With rev-vdW-DF2//r2SCAN+rVV10, we obtain for the reaction Cu* + Br* + NH3(g) → Cu vacancy + CuBr(NH3)(g) at a top Cu atom (originally bonded to 3 Br) on CuBr(110) (1.78 nm² surface cell) (remark: not checked against measurements; the whole slab distorted, so it may not be the real surface) an overall reaction energy per removed atom of 0.64 eV. With HSE06 on r2SCAN+rVV10 geometries, we obtain for magnesium and molybdenum co-doped AlN, rocksalt phase, at 6.25% and 2.08% of the cation sites, respectively (zero external stress, random alloy modelled by one Al44Mg3MoN48 SQS) (remark: this method missed its lab check) a theoretical band-gap energy (counting any defect levels) of 1.68 eV. Calculations on one O2 molecule on free-standing monolayer 1H-MoS2 with one Mo vacancy (dissociated and chemisorbed) with rev-vdW-DF2 on r2SCAN+rVV10 geometries (remark: one such state, which may not be the lowest) yield a total magnetization of 2 Bohr magnetons. Calculations on the elementary step Ni(CH2CHCH2)2* → Ni(CH2CHCH2)(CH2CHCH)* + H* on the Si termination of NiSi2(111) at 15.6 nm⁻² Ni precoverage (surface cell area 1.15 nm²) with rev-vdW-DF2 (remark: this method missed its lab check on clean surfaces' barriers; the barrier may be too low, as DFT didn't follow the whole path) yield a TS energy vs. gas-phase reactant of -1.91 eV. Calculations on a rhenium-for-magnesium substitution in MgO (defect conc. 1E20/cm3, q = +2, 3 unpaired e⁻, excl. free-carrier scattering) with r2SCAN + T-matrix and Boltzmann transport (remark: this method missed its lab check on dopants that give free carriers; leaves out scattering by the defect's spin or reorientation) yield an average phonon-defect scattering rate at 2 THz due to the mass difference only of 9.9 ns⁻¹, an average phonon-defect scattering rate at 3 THz due to the mass difference only of 420 ns⁻¹, an average phonon-defect scattering rate at 4 THz due to the mass difference only of 200 ns⁻¹, an average phonon-defect scattering rate at 6 THz due to the mass difference only of 47 ns⁻¹, an average phonon-defect scattering rate at 8 THz due to the mass difference only of 27 ns⁻¹ and an average phonon-defect scattering rate at 12 THz due to the mass difference only of 22 ns⁻¹. Calculations on a Zn atom (neighbours O at 1.92, 1.94 and 2.01 Å; H at 1.70 Å; nearest metal Zn at 2.70 Å; 1.7 Å from the defect) at an O vacancy holding one H (charge +1; as H on metal; the missing O was bonded to 2 In and 2 Zn; nearest metals Zn at 1.9 Å, Zn at 2.2 Å, In at 2.4 Å, In at 2.4 Å and Zn at 3.1 Å) in amorphous In-Zn oxide (In:Zn = 1:3) with r2SCAN ΔSCF (remark: not checked against measurements; a learned potential made the glass; without the cell's charged background, about 0.2 eV higher per unit of positive charge) yield a Zn 2p XPS binding energy shift vs. the mean over Zn atoms in the defect-free film of 0.56 eV. Calculations on AlAs (F-43m) with Ge on 1.56% of the Al sites (3.4×10²⁰ cm⁻³) (periodic array of neutral dopants, at the undoped r2SCAN lattice, no spin-orbit coupling) with TASK on r2SCAN geometries (remark: not checked against measurements) yield a theoretical band center of the majority-spin Ge s states within the gap relative to E_VBM of 1.99 eV, a theoretical lowest energy of the majority-spin Ge s-like state in the forbidden gap, measured from the valence-band maximum of 1.74 eV, a theoretical upper edge of the majority-spin Ge s in-gap level relative to the VBM of 2.06 eV, a percent occupancy of the majority-spin Ge s level in the forbidden gap of 98 % and a Ge site projection of the spin-majority Ge s-derived gap state of 31 %. Calculations on gaseous ZrCp(NMe2)2 (name: (cyclopentadienyl)bis(dimethylamido)zirconium) with G0W0@ωB97X-D3(BJ)//ωB97X-D3(BJ) (remark: not checked against measurements) yield an ionization energy of occupied level 13, counted from the highest, degenerate levels grouped of 14.9 eV, an ionization energy of occupied level 14, counted from the highest, degenerate levels grouped of 15.1 eV, an ionization energy of occupied level 15, counted from the highest, degenerate levels grouped of 15.3 eV, an ionization energy of occupied level 16, counted from the highest, degenerate levels grouped of 15.7 eV, an ionization energy of occupied level 17, counted from the highest, degenerate levels grouped of 17.4 eV and an ionization energy of occupied level 18, counted from the highest, degenerate levels grouped of 17.9 eV. With r2SCAN+rVV10, we obtain for a surface F atom (bonded to 2 Zn, and to In of the adsorbate; 0.1 Å below the adsorbate-free surface's top heavy atom) beside reacted InMe3 (split into C2H6In (on F and O) and CH3 (on Zn)) on fluorinated wurtzite ZnO(10-10), with 11.9 F per nm² (coverage 0.75 per nm²) (remark: the surface is metastable, as it has a lower form; other products may be lower) a minimum bond distance r_min(F–Zn) of 2.06 Å, a length of the longest fluorine–zinc bond of 2.14 Å and a bond length between surface F and adsorbate In of 2.32 Å. Calculations on the aqueous conversion of [Zn(C6H18N4)(H2O)2]²⁺ (octahedral, singlet, ligand bound by 4 amine N) to [Zn(C6H18N4)(H2O)]²⁺ (trigonal bipyramidal, singlet, ligand bound by 4 amine N) (balanced by liquid water; ligand, in any protonation state: triethylenetetramine) with ωB97M-V/SMD//B3LYP-D4 with 12 explicit outer waters and a learned potential's vibrations (remark: not checked against measurements; unsure by about 10 kJ/mol) yield a ΔG° at 25 °C of 3.0 kJ mol⁻¹. With ωB97X-D3(BJ), we obtain for gas-phase oxidative addition of SiH2Cl2 at Ir(C2H4)(acac) to form IrH(SiHCl2)(C2H4)(acac) (acac: acetylacetonate) a distance in the product between the formerly bonded Si and H atoms of 2.01 Å, a MBO of the broken Si–H bond in the product of 0.24, an Ir-Si distance in the product (new bond) of 2.24 Å, a Mayer bond order of the new Ir-Si bond in the product of 1.04, an Ir-H distance in the product (new bond) of 1.58 Å and a Mayer bond order of the new Ir-H bond in the product of 0.74. With HISS, we obtain for a near-interface V_O–N defect in the a-Al2O3/β-Ga2O3(-201) stack (1.1 Å from interface 1 on the amorphous Al2O3 side) (remark: one site in one model; shallow levels aren't counted; a more oxidized form may be more stable) a favored defect charge state with the Fermi level at EV of β-Ga2O3 of 3 e and a stable charge state q for EF at conduction-band minimum of β-Ga2O3 of -1 e.